compound & symmetry & theory & result & measured \\
\hline
SrCe(PO$_4$)$_2$ & C2/m & r2SCAN & m*$_h$,b 1.8 m0; effective mass of holes at an angle of 20° to [10$\bar{1}$] 9.5 m0; effective mass of holes at an angle of 21° to [101] 23 m0 & - \\
RbZnNpS$_3$ & Cmcm & r²SCAN+rVV10 & hole effective mass along the c axis 1.5 m0; hole effective mass along a 8.0 m0 & - \\
TlCaBrCl$_2$ & Cmcm & r²SCAN+rVV10 & m*$_h$,b 1.6 m0; hole effective mass along a 2.4 m0; hole effective mass along the c axis 3.1 m0 & - \\
cadmium telluride & P6$_3$/m & r²SCAN+rVV10 & hole effective mass m$_h$* in the (001) plane 1.7 m0; hole effective mass along the c axis 0.21 m0 & CdTe (F-43m): hole mass 0.72 m_e; CdTe (zincblende, F-43m): hole mass 0.66 m_e \\
palladium tetrafluoride & Fdd2 & r2SCAN & m*$_h$,b 6.7 m0; hole effective mass along the c axis 11 m0; hole effective mass along a 11 m0 & - \\
YAgOTe & P4/nmm & r2SCAN & hole effective mass m$_h$* in the (001) plane 0.36 m0; hole effective mass along the c axis 1.9 m0 & - \\
Ba2AgNpS5 & Cmc21 & r²SCAN+rVV10 & hole effective mass along the c axis 1.6 m0; hole effective mass along a 2.5 m0; m*$_h$,b 9.7 m0 & - \\
orthorhombic perovskite terbium orthoferrite & - & r²SCAN+U & hole effective mass along a 2.4 m0; m*$_h$,b 2.5 m0; hole effective mass along the c axis 2.6 m0 & - \\
BaAg$_2$Se$_2$ & Pnma & r²SCAN+rVV10 & m*$_h$,b 0.24 m0; hole effective mass along a 1.5 m0; hole effective mass along the c axis 2.1 m0 & - \\
CsBiSeS & R3m & r²SCAN+rVV10 & hole effective mass m$_h$* in the (001) plane 0.84 m0; hole effective mass along the c axis 1.9 m0 & - \\
CsRbGeTeS$_2$ & C2/m & r²SCAN+rVV10 & m*$_h$,b 0.66 m0; hole effective mass at 17° from the normal to the bc plane 1.8 m0; hole effective mass at 17 degrees from the crystallographic c direction 4.7 m0 & - \\
C12H10Cl2N6O8 & P-1 & r²SCAN+rVV10 & hole effective mass along a 2.2 m0 & - \\
Rb$_4$ICl$_3$ & I4/mmm & r²SCAN+rVV10 & hole effective mass m$_h$* in the (001) plane 1.3 m0 & - \\
MnS6F2 & C2/m & r²SCAN+rVV10 & effective mass of holes at an angle of 21° to [10$\bar{1}$] 1.8 m0; effective mass of holes at an angle of 26° to [101] 3.2 m0; m*$_h$,b 3.6 m0 & - \\
barium nickel vanadate & R$\bar{3}$ & r²SCAN+U & hole effective mass m$_h$* in the (001) plane 2.3 m0 & - \\
MgTa2Rh3Sb3 & Cc & r2SCAN & hole effective mass at 2 degrees from the crystallographic c direction 0.70 m0; m*$_h$,b 3.1 m0; hole effective mass at 2° from the normal to the bc plane 9.3 m0 & - \\
PaMo$_6$S$_8$ & R$\bar{3}$ & r2SCAN & hole effective mass m$_h$* in the (001) plane 3.0 m0; hole effective mass along the c axis 3.0 m0 & - \\
In2GeS4 & Pnma & r2SCAN & m*$_h$,b 0.48 m0; hole effective mass along the c axis 1.2 m0; hole effective mass along a 2.6 m0 & - \\
RaCoF6 & C2/m & r²SCAN+U & m*$_h$,b 7.2 m0; effective mass of holes at an angle of 15° to [10$\bar{1}$] 10 m0; effective mass of holes at an angle of 2° to [101] 20 m0 & - \\
potassium Kurrol's salt (KPO3) & P21/c & r2SCAN & m*$_h$,b 15 m0; hole effective mass along a 39 m0 & - \\
α-cristobalite silica & P4$_1$2$_1$2 & r2SCAN & hole effective mass m$_h$* in the (001) plane 2.6 m0; hole effective mass along the c axis 2.2 m0 & - \\
Ni(NH$_3$)$_2$Br$_2$ & C2/m & r²SCAN+U+rVV10 & hole effective mass along the c axis 1.6 m0; m*$_h$,b 4.1 m0; hole effective mass along a 50 m0 & - \\
tin thiohypodiphosphate & R$\bar{3}$ & r²SCAN+rVV10 & hole effective mass m$_h$* in the (001) plane 0.71 m0; hole effective mass along the c axis 1.1 m0 & - \\
Ag$_2$PbSnBr$_6$ & R$\bar{3}$ & r²SCAN+rVV10 & hole effective mass m$_h$* in the (001) plane 0.54 m0; hole effective mass along the c axis 0.42 m0 & - \\
C$_8$H$_8$Br$_2$CoN$_2$S$_2$ & C2/c & r²SCAN+rVV10 & effective hole mass along a direction 9° from the a axis 6.5 m0; valence-band hole effective mass at an angle of 9° to the reciprocal axis c* 14 m0 & - \\
CaCeGeO5 & C2/c & r2SCAN & hole effective mass at 4 degrees from the crystallographic c direction 0.95 m0; m*$_h$,b 13 m0; hole effective mass at 4° from the normal to the bc plane 19 m0 & - \\
K$_3$Tl$_3$NiF$_8$ & R$\bar{3}$m & r²SCAN+U & hole effective mass m$_h$* in the (001) plane 6.5 m0; hole effective mass along the c axis 3.6 m0 & - \\
RbCeCuSe3 & Cmcm & r²SCAN+rVV10 & hole effective mass along a 0.85 m0; hole effective mass along the c axis 3.3 m0; m*$_h$,b 6.8 m0 & - \\
TlOsH$_2$Br$_8$ & C2/m & r²SCAN+rVV10 & hole effective mass at 2 degrees from the crystallographic c direction 0.53 m0; m*$_h$,b 1.3 m0; hole effective mass at 2° from the normal to the bc plane 3.9 m0 & - \\
Cd2Co3O8 & P-1 & r²SCAN+U & effective hole mass at 14 degrees from the direction perpendicular to the a–c plane 1.7 m0; valence-band hole effective mass at an angle of 21° to the reciprocal axis c* 2.9 m0; effective hole mass along a direction 14° from the a axis 14 m0 & - \\
Cs$_3$Fe$_2$Br$_9$ & P6$_3$/mmc & r²SCAN+U+rVV10 & hole effective mass m$_h$* in the (001) plane 1.7 m0; hole effective mass along the c axis 19 m0 & - \\
ScRhCl6 & C2 & r²SCAN+rVV10 & hole effective mass at 3 degrees from the crystallographic c direction 2.4 m0; hole effective mass at 3° from the normal to the bc plane 3.5 m0; m*$_h$,b 7.9 m0 & - \\